DFT results

compound  symmetry  case  functional  result
Y2CoPdO6  P21/c, no. 14  -  r2SCAN+U and HSE06  ν of the strongest IR band 549 cm-1; infrared intensity I_IR of the strongest IR-active phonon 963 km/mol; total IR intensity 6948 km/mol; highest LO frequency of the IR-active modes 655 cm-1
SrYGa3O7  Cmm2  holes  HSE06 + SOC  thermopower at 900 K for a doping level of 1e+18 cm⁻³ 824 uV/K; thermopower at 900 K for a doping level of 1e+19 cm⁻³ 625 uV/K; thermopower at 900 K for a doping level of 1e+20 cm⁻³ 427 uV/K; thermopower at 900 K for a doping level of 1e+21 cm⁻³ 230 uV/K